| Formula | Symmetry | Method | Remark | K0 [GPa] |
|---|---|---|---|---|
| TiNb3Ga2 | Cmmm | DFT-PBEsol | - | 159 |
| MnFe₆Ge₆ | P6/mmm | DFT-PBEsol | - | 177 |
| TiAl₃Cu₁₂ | Fmm2 | EAM (force field) | doubtful: it relaxed to a cell whose proportions differ from the given one's by over 8% | 97 |
| MnFe₅Sn₂ | Amm2 | PET-OMat-S (machine-learned potential) | - | 107 |
| AlInGa₄Te₃S₃ | Cm | PET-OMat-S+D3(BJ) (machine-learned potential) | - | 27 |
| Fr₂Na₃I₅ | C2/m | PET-MAD-S 1.6 (machine-learned potential) | - | 13 |
| Cd5HgS2Se4 | P3 | SevenNet-0 (machine-learned potential) | - | 46 |
| MgCdSc3Ag | I4/mmm | DFT-HSE06 | - | 68 |
| Hf₃Pb | Pm3̄m | PET-OMat-S (machine-learned potential) | - | 94 |
| Ca₂AgC | Cmcm | PET-MAD-S 1.6 (machine-learned potential) | - | 45 |
| TaNb₂O₆ | P4₂/mnm | DFT-PBEsol | - | 246 |
| CsRbCd₂Sb₂ | P4mm | DFT-PBEsol | - | 20 |
| Sc₈Sn₃GeN₂ | Amm2 | PET-MAD-S 1.6 (machine-learned potential) | - | 84 |
| Mg₄Ag₃Ge | R3̄m | SevenNet-l3i5 (machine-learned potential) | - | 64 |
| ScHf₄N₄ | I4/m | PET-OMat-S (machine-learned potential) | - | 198 |
| ScRhAu₂ | I4/mmm | DFT-PBEsol | - | 173 |
| Ti3Rh2NiGaAl2 | Amm2 | DFT-HSE06 | - | 175 |
| MgZn₃Se₂S₂ | Cmm2 | DFT-PBEsol | - | 66 |
| SrCuZnGe2 | P4/nmm | MACE-MPA-0 (machine-learned potential) | - | 59 |
| Ag₂CuZn₃ | Cmmm | DFT-PBEsol | - | 120 |
| Cs₃KAg₂SbAs | Pm | MACE-MPA-0 (machine-learned potential) | - | 15 |
| MgScHf | P4/nmm | PET-OMat-S (machine-learned potential) | - | 58 |
| Sc2TaB2 | C2/c | PET-OMat-S (machine-learned potential) | - | 99 |
| PtAu8 | I4/mmm | EAM (force field) | - | 166 |
| Co2PdNi3 | C2/m | DFT-PBEsol | - | 225 |
| Hf2MnRh | P4/mmm | DFT-r2SCAN | - | 189 |
| Co₂Hf₃Si₄ | C2/m | MACE-MPA-0 (machine-learned potential) | - | 174 |
| MoRh4 | I4/mmm | DFT-r2SCAN | - | 276 |
| Ti₃Fe₅RuGe₃ | Imm2 | BEEF-vdW | - | 210 |
| Ca₄GeTe₃Se₂ | P1 | PET-OMAD-S (machine-learned potential) | - | 41 |
| TiTaCo₂Al₄ | P4mm | PET-OMat-S (machine-learned potential) | - | 126 |
| SnP₂O₆F₂ | P3̄ | SevenNet-l3i5+D3(BJ) (machine-learned potential) | - | 22 |